Computed values

Compound	Symmetry	System	Method	Theoretical E_gap [eV]
Au3Ag8	C2/m	(100) surface, 8.7 Å film	HISS	0.00